First-principles data

Q: What does r2SCAN+rVV10 give for yttrium(III) telluride (Y2Te3) (#70)?
A: The total magnetic moment per atom is 0.00 μB per atom.

Task: estimate the r2SCAN result for KEuO2 (#166) (remark: the magnetic order is undecided).
Answer: total magnetic moment per atom 1.50 μB per atom

Task: estimate the r2SCAN result for high-temperature monoclinic bismuth phosphate.
Answer: total magnetic moment per atom 0.00 μB per atom

Task: estimate the r2SCAN result for AgCuZnCl4 (#82).
Answer: total magnetic moment per atom 0.00 μB per atom

Q: What does r2SCAN+rVV10 give for Ta3BSe (#63)?
A: The total magnetic moment per atom is 0.00 μB per atom.

Q: What does r2SCAN give for layered antiperovskite Li7O2Br3 (#139)?
A: The total magnetic moment per atom is 0.00 μB per atom.

Q: What does r2SCAN+rVV10 give for KCu5Te4 (#107)?
A: The total magnetic moment per atom is 0.00 μB per atom.

Q: What does r2SCAN give for Li3ZnInS4 (#7)?
A: The total magnetic moment per atom is 0.00 μB per atom.

Task: estimate the r2SCAN result for RbNaO2 (P63/mmc).
Answer: total magnetic moment per atom 0.00 μB per atom

Q: What does r2SCAN+rVV10 give for KLiO (#64)?
A: The total magnetic moment per atom is 0.00 μB per atom.

Task: estimate the PBE result for BaTh3CN3 (#221).
Answer: total magnetic moment per atom 0.00 μB per atom

Q: What does r2SCAN+rVV10 give for LuAuBi (#216)?
A: The total magnetic moment per atom is 0.00 μB per atom.

Task: estimate the r2SCAN result for La4NiN (#63).
Answer: total magnetic moment per atom 0.05 μB per atom

Q: What does r2SCAN give for ScTi2As3Se6 (P-31m)?
A: The total magnetic moment per atom is 0.00 μB per atom.

Task: estimate the r2SCAN result for Pb3ZnSnGe4O14 (#1).
Answer: total magnetic moment per atom 0.00 μB per atom

Task: estimate the r2SCAN result for ScIn2 (#141).
Answer: total magnetic moment per atom 0.00 μB per atom

Q: What does PBE give for BaTh2Ir3 (#63)?
A: The total magnetic moment per atom is 0.00 μB per atom.

Task: estimate the r2SCAN+rVV10 result for KPd2AlBi (#139).
Answer: total magnetic moment per atom 0.00 μB per atom

Task: estimate the r2SCAN+rVV10 result for Cs2Ge2O3 (#199).
Answer: total magnetic moment per atom 0.00 μB per atom

Task: estimate the r2SCAN result for YbRhIn2 (Cmcm).
Answer: total magnetic moment per atom 0.00 μB per atom

Q: What does r2SCAN give for NbMoO2(PO4)2 (#75) (remark: the magnetic order is undecided)?
A: The total magnetic moment per atom is 0.07 μB per atom.

Q: What does r2SCAN give for HfCoGa5 (#123)?
A: The total magnetic moment per atom is 0.00 μB per atom.

Task: estimate the r2SCAN result for LuNi2Si2 (I4/mmm).
Answer: total magnetic moment per atom 0.00 μB per atom

Q: What does r2SCAN give for K2Na5O2Br2Cl (#139)?
A: The total magnetic moment per atom is 0.00 μB per atom.